DFT results

formula & case & functional & computed bandgap [eV] & lab value \\
\hline
rock-salt NaBr & under an applied pressure of 8 GPa & hybrid DFT (HSE06) & 6.14 & NaBr (NaCl structure, Fm-3m) at ambient pressure: band gap = 7.5 eV \\